At the DFT-r2SCAN level, Bi replacing Zn (Bi<sub>Zn</sub>) in wurtzite ZnO (P6<sub>3</sub>mc, no. 186) (remark: this charge state isn't settled) shows a distance from the Bi atom to its nearest neighbour, O (charge +2) of 2.11 Å and a displacement of the Bi atom from the lattice site (charge +2) of 0.01 Å.
According to DD-RSH-CAM, Bi on Sn's site in Zn2SnO4 (P4122) has a distance from the Bi atom to its nearest neighbour, O (charge +1) of 2.03 Å, a displacement of the Bi atom from the lattice site (charge +1) of 0.01 Å, a distance from the Bi atom to its nearest neighbour, O (charge -1) of 2.20 Å and a displacement of the Bi atom from the lattice site (charge -1) of 0.13 Å.
At the DFT-HSE06 level, Bi replacing Zr (Bi<sub>Zr</sub>) in baddeleyite (ZrO<sub>2</sub>) shows a distance from the Bi atom to its nearest neighbour, O (charge +1) of 2.06 Å, a displacement of the Bi atom from the lattice site (charge +1) of 0.04 Å, a distance from the Bi atom to its nearest neighbour, O (charge -1) of 2.17 Å and a displacement of the Bi atom from the lattice site (charge -1) of 0.08 Å.